formula & symmetry & case & theory & remark & result \\
\hline
protactinium diphosphide & P4/nmm, tetragonal & neutral missing phosphorus atom ($\mathrm{V_{P}}$) (5-fold site), P-rich case, periodic cell with 24 atoms & DFT-PBEsol & - & defect formation energy 3.2 eV \\
Au3Ag7 & C2/m & - & DFT-r2SCAN & - & shortest distance between two atoms 2.886 Å \\
Ir$_2$MgO$_6$(001) surface & P4$_2$/mnm, tetragonal & 18.5 Å thick film & DFT-r2SCAN & - & mean distance to the nearest neighbour 1.906 Å; distance between the film's outermost nuclei 18.25 Å; shortest distance between two atoms 1.760 Å \\
In$_2$CuAsS$_2$(100) surface & I$\bar{4}$m2, tetragonal & 8.1 Å thick film & DFT-r2SCAN & - & electron affinity 4.5 eV \\
Au$_2$MgF$_8$ & C2/m, monoclinic & oxygen on the fluorine site ($\mathrm{O_{F}}$) (site 1 of 3), substituted fraction x = 1/24 & HSE06+D3 & - & lattice constant a 8.937 Å; lattice constant b 6.474 Å; lattice constant c 5.459 Å; mean distance from the doped site to its 2 nearest neighbours 1.990 Å; change in volume per atom 0.238 % \\
Au$_4$Sc & I4/m, tetragonal & - & DFT-r2SCAN & - & volume 18 Å³/atom \\
TaZrSi & P4/nmm, tetragonal & neutral missing zirconium atom ($\mathrm{V_{Zr}}$), 24-atom cell, μ$_i$ = μ$_i$(pure element) & optPBE-vdW & doubtful: it includes the strain energy of another functional's geometry & defect formation energy 4.5 eV \\
In6PSb5 & C2 & (100) surface, 20.4 Å film & SevenNet-0+D3(BJ) (machine-learned potential) & - & surface energy 0.5 J/m2 \\
Ga$_5$In$_2$Sb$_7$ & P1, triclinic & neutral interstitial lithium atom ($\mathrm{Li_{i}}$), 28-atom cell, μ$_i$ = μ$_i$(pure element) & DFT-r2SCAN & doubtful & defect formation energy -0.1 eV \\
B2 CoFe & Pm-3m & Ge substituting for Co, 1 in 16 & PET-OMat-S (machine-learned potential) & - & substitution energy 0.3 eV \\
Bi$_2$Ti$_6$P & - & (10-10) film, around 12 Å in thickness, indices relative to the ordered structure's axes, outermost Ti exchanged for Sc & DFT-PBEsol & - & mean distance to the nearest neighbour 2.578 Å; height between the outermost atoms 10.90 Å; distance from a replaced site to the nearest atom of the rest of the film 2.635 Å \\
ordered Cd$_{0.2}$Hg$_{0.2}$Zn$_{0.6}$Te & P1, triclinic & neutral mercury self-interstitial ($\mathrm{Hg_{i}}$), supercell of 30 atoms & DFT-r2SCAN & - & largest shift of a host atom 0.723 Å \\
HgBeS$_2$ & Pmn2$_1$, orthorhombic & - & DFT-PBEsol & doubtful & mean electronic relative permittivity 7.548; long-wavelength refractive index (mean over directions) 2.747 \\
Zn$_2$CuY$_3$(110) surface & P4/mmm, tetragonal & 9.8 Å thick film & DFT-r2SCAN & - & mean distance to the nearest neighbour 2.905 Å; distance between the film's outermost nuclei 7.560 Å; shortest distance between two atoms 2.803 Å \\
NiPtCo$_2$Fe$_2$ & P$\bar{3}$m1, trigonal & - & DFT-r2SCAN & - & density of states within about 0.2 eV of the Fermi level 0.383 states/eV per atom; spin polarisation near the Fermi level -31.78 %; largest spin moment on one atom 3.008 μB \\
tribarium silicate & I4/mcm, tetragonal & bismuth on the barium site ($\mathrm{Bi_{Ba}}$) (10-fold site), substituted fraction x = 1/12 & r2SCAN+D3(BJ)-ATM & doubtful: differences from other cells or methods may come from unequal k-meshes, smearings or other settings & largest spin moment on one atom 0.141 μB \\